{"formula": "orthorhombic ZnPtSc", "sg": "Cmcm", "case": "neutral Pt self-interstitial (Ptᵢ), 36-atom host supercell, chemical potentials taken from the elemental phases", "xc": "r²SCAN+SOC", "remark": "doubtful: it includes the strain energy of another functional's geometry", "defect formation energy [eV]": 0.83}
{"formula": "tetragonal PtLi₂F₆", "sg": "P4₂/mnm", "case": "neutral F-site vacancy (V(F)) (site 1 of 2), 36-atom host supercell, chemical potentials taken from the elemental phases", "xc": "GGA-PBEsol", "defect formation energy [eV]": 3.40}
{"formula": "BSe", "case": "neutral B-on-Se antisite (B(Se)) in a sheet, in the boron-rich limit, using a cell of 36 atoms", "xc": "r²SCAN", "defect formation energy [eV]": 2.52}
{"formula": "tetragonal ZrSc₂YSb₂", "sg": "I4mm", "case": "neutral Sb-site vacancy (V(Sb)) (next to 4 Sc, 4 Y and 1 Zr), 30-atom host supercell, chemical potentials taken from the elemental phases", "xc": "r²SCAN", "defect formation energy [eV]": 4.40}
{"formula": "trigonal RuCrMo₂N₄", "sg": "P3m1", "case": "neutral Ru-site vacancy (V(Ru)), 32-atom host supercell, chemical potentials taken from the elemental phases", "xc": "SevenNet-0 (machine-learned potential)", "defect formation energy [eV]": -1.80}
{"formula": "orthorhombic Sn₂Ge₅Si", "sg": "Pmm2", "case": "neutral Si-on-Ge antisite (Si(Ge)) (site 3 of 5), 32-atom host supercell, chemical potentials taken from the elemental phases", "xc": "HSE", "remark": "doubtful: it includes the strain energy of another functional's geometry", "defect formation energy [eV]": 0.10}
{"formula": "Sr3VN3", "sg": "Cmcm", "case": "neutral V vacancy, 28-atom cell, from the pure elements", "xc": "GAM", "remark": "doubtful: it includes the strain energy of another functional's geometry", "defect formation energy [eV]": 5.67}
{"formula": "CoAl3", "sg": "P42/mnm", "case": "neutral Al-on-Co antisite, 32-atom cell, Al-rich", "xc": "DFT-LDA", "remark": "doubtful: it includes the strain energy of another functional's geometry", "defect formation energy [eV]": 1.71}